## monoclinic CaTe2O5 (C2/c, #15)
r²SCAN results
remark: doubtful: it includes the strain energy of another functional's geometry
ΔHf: -1.78 eV per atom